Computed values

the gas-phase dissociative ionization e⁻ + PHBr → PH + Br⁺ + 2 e⁻; ωB97M-V//ωB97X-D3(BJ) (remark: not checked against measurements); thermochemical threshold energy at 0 K: 14.44 eV
gas-phase ion-pair formation e⁻ + InMe(CF3) → InMe⁺ + CF3⁻ + e⁻; B2GP-PLYP-D3(BJ)//ωB97X-D3(BJ) (remark: not checked against measurements); thermochemical threshold energy at 0 K: 6.76 eV
gas-phase dissociative ionization e⁻ + SiH3(nPr) → SiH2(nPr)⁺ + H + 2 e⁻; PBE0-D3(BJ)//ωB97X-D3(BJ) (remark: not checked against measurements); thermochemical threshold energy at 0 K: 10.67 eV
gas-phase dissociative ionization e⁻ + In(SiMe3)Cl2 → InCl2 + SiMe3⁺ + 2 e⁻; ωB97M-V//ωB97X-D3(BJ) (remark: not checked against measurements); thermochemical threshold energy at 0 K: 8.97 eV
gas-phase dissociative ionization e⁻ + Ru(allyl)Br → Ru(allyl) + Br⁺ + 2 e⁻; ωB97M-V//ωB97X-D3(BJ) (remark: not checked against measurements); thermochemical threshold energy at 0 K: 15.20 eV
gas-phase dissociative electron attachment e⁻ + Ni(PMe3) → Ni⁻ + PMe3; r2SCAN-D4//ωB97X-D3(BJ) (remark: not checked against measurements; the double hybrid and the other functionals disagree; a ground state's spin is unsure); thermochemical threshold energy at 0 K: 0.60 eV
electron-induced loss of a singly charged chlorine cation from gas-phase TiCl3(OH) leaving neutral TiCl2(OH) and 2 free electrons; CCSD(T)//ωB97X-D3(BJ) (remark: not checked against measurements; some of this molecule's thresholds have a large triples correction); thermochemical threshold energy at 0 K: 16.89 eV
polar dissociation of an isolated W(CO)4(N2) molecule to W(CO)4⁻ and N2⁺ by electron impact; PBE0-D3(BJ)//ωB97X-D3(BJ) (remark: not checked against measurements); thermochemical threshold energy at 0 K: 14.80 eV
gas-phase dissociative ionization e⁻ + AlH(iPr) → AlH + iPr⁺ + 2 e⁻; B2GP-PLYP-D3(BJ)//ωB97X-D3(BJ) (remark: not checked against measurements); thermochemical threshold energy at 0 K: 8.86 eV
AlH(NCO)⁻ formation by electron attachment to gas-phase AlH2(NCO) with loss of a neutral hydrogen atom; r2SCAN-D4//ωB97X-D3(BJ) (remark: not checked against measurements); thermochemical threshold energy at 0 K: 1.98 eV
gas-phase dissociative ionization e⁻ + Si(nPr)Cl2 → Si(nPr)Cl + Cl⁺ + 2 e⁻; B2GP-PLYP-D3(BJ)//ωB97X-D3(BJ) (remark: not checked against measurements); thermochemical threshold energy at 0 K: 16.30 eV
dissociative electron capture by gaseous GeH3(NCO) to give GeH2(NCO) + H⁻; B2GP-PLYP-D3(BJ)//ωB97X-D3(BJ) (remark: not checked against measurements); thermochemical threshold energy at 0 K: 2.96 eV
gas-phase dissociative ionization e⁻ + HfCp2(OH)2 → HfCp(OH)2⁺ + Cp + 2 e⁻; PBE0-D3(BJ)//ωB97X-D3(BJ) (remark: not checked against measurements); thermochemical threshold energy at 0 K: 9.44 eV
reaction GeH3(SiH3)(g) + e⁻ → GeH3⁺(g) + SiH3(g) + 2e⁻; B2GP-PLYP-D3(BJ)//ωB97X-D3(BJ) (remark: not checked against measurements); thermochemical threshold energy at 0 K: 11.01 eV
dissociative electron ionization of gaseous Ca(allyl) to the allyl cation, a neutral calcium atom and 2 electrons; PBE0-D3(BJ)//ωB97X-D3(BJ) (remark: not checked against measurements); thermochemical threshold energy at 0 K: 9.82 eV
the gas-phase dissociative ionization e⁻ + Fe(CO)3 → Fe(CO)2 + CO⁺ + 2 e⁻; CCSD(T)//ωB97X-D3(BJ) (remark: not checked against measurements; spin-contaminated); thermochemical threshold energy at 0 K: 15.36 eV
gas-phase dissociative ionization e⁻ + TaCl4(NHtBu) → TaCl4 + NHtBu⁺ (rearranged) + 2 e⁻; ωB97M-V//ωB97X-D3(BJ) (remark: not checked against measurements); thermochemical threshold energy at 0 K: 8.30 eV
the gas-phase ion-pair formation e⁻ + SnMe(NH2)2 → SnMe(NH2)⁺ + NH2⁻ + e⁻; CCSD(T)//ωB97X-D3(BJ) (remark: not checked against measurements); thermochemical threshold energy at 0 K: 8.94 eV
the gas-phase dissociative electron attachment e⁻ + RuMe2 → RuMe⁻ + CH3; PBE0-D3(BJ)//ωB97X-D3(BJ) (remark: not checked against measurements); thermochemical threshold energy at 0 K: 1.64 eV
gas-phase dissociative electron attachment e⁻ + Zr(NH2)3(NMe2) → Zr(NH2)3 + NMe2⁻; ωB97M-V//ωB97X-D3(BJ) (remark: not checked against measurements); thermochemical threshold energy at 0 K: 3.26 eV
the gas-phase dissociative electron attachment e⁻ + GaMe2(NMe3) → GaMe(NMe3) + CH3⁻; ωB97M-V//ωB97X-D3(BJ) (remark: not checked against measurements); thermochemical threshold energy at 0 K: 1.59 eV
gas-phase dissociative electron attachment e⁻ + SnH3(OMe) → SnH2(OMe)⁻ + H; r2SCAN-D4//ωB97X-D3(BJ) (remark: not checked against measurements); thermochemical threshold energy at 0 K: 0.87 eV
gas-phase ion-pair formation e⁻ + WOCl4(SMe2) → WCl4(SMe2)⁺ + O⁻ + e⁻; ωB97M-V//ωB97X-D3(BJ) (remark: not checked against measurements); thermochemical threshold energy at 0 K: 11.62 eV
electron-induced fragmentation of a free Se(OH) molecule into a singly charged selenium cation, neutral OH and 2 outgoing electrons; B2GP-PLYP-D3(BJ)//ωB97X-D3(BJ) (remark: not checked against measurements); thermochemical threshold energy at 0 K: 12.39 eV
electron-induced loss of a singly charged chlorine cation from gas-phase GeCl2I2 leaving neutral GeClI2 and 2 free electrons; r2SCAN-D4//ωB97X-D3(BJ) (remark: not checked against measurements); thermochemical threshold energy at 0 K: 16.50 eV
the gas-phase ion-pair formation e⁻ + CrCp → Cr⁺ + Cp⁻ + e⁻; ωB97M-V//ωB97X-D3(BJ) (remark: not checked against measurements); thermochemical threshold energy at 0 K: 7.49 eV
gas-phase reaction e + Ru(CO)3(PH3) → CO⁺ + Ru(CO)2(PH3) + 2e; B2GP-PLYP-D3(BJ)//ωB97X-D3(BJ) (remark: not checked against measurements); thermochemical threshold energy at 0 K: 15.96 eV
gas-phase dissociative electron attachment e⁻ + InMeF → InMe + F⁻; ωB97M-V//ωB97X-D3(BJ) (remark: not checked against measurements); thermochemical threshold energy at 0 K: 0.31 eV
gas-phase dissociative electron attachment e⁻ + Me2O → CH2OMe⁻ (rearranged) + H, parent molecule: dimethyl ether; PBE0-D3(BJ)//ωB97X-D3(BJ) (remark: not checked against measurements); thermochemical threshold energy at 0 K: 2.20 eV
the gas-phase dissociative electron attachment e⁻ + IMe → C5H7N2⁻ (SMILES [CH2]n1[c-][n+](C)cc1) + H, parent molecule: 1,3-dimethylimidazol-2-ylidene; CCSD(T)//ωB97X-D3(BJ) (remark: not checked against measurements); thermochemical threshold energy at 0 K: 3.69 eV
gas-phase ion-pair formation e⁻ + Mo(cod) → Mo⁻ + cod⁺ + e⁻, cod: 1,5-cyclooctadiene; PBE0-D3(BJ)//ωB97X-D3(BJ) (remark: not checked against measurements); thermochemical threshold energy at 0 K: 9.76 eV
SeS⁻ formation by electron attachment to gas-phase SeS2 with loss of a neutral sulfur atom; B2GP-PLYP-D3(BJ)//ωB97X-D3(BJ) (remark: not checked against measurements); thermochemical threshold energy at 0 K: 0.32 eV